{"formula": "FeCoPtNi", "sg": "Pmmm", "xc": "SevenNet-0 (machine-learned potential)", "bulk modulus [GPa]": 110}
{"formula": "BaSrZrO4", "sg": "Cmcm", "xc": "rigid-ion Morse (force field)", "bulk modulus [GPa]": 115}